tetragonal BaBiFMg(1 0 0) surface in P4/nmm, film thickness 7.0 Å
functional: PBEsol+D3
electron affinity: 2.29 eV

monoclinic BeTe<sub>2</sub>Zn(0 1 0) surface in Cm, film thickness 8.2 Å
functional: HISS
electron affinity: 3.04 eV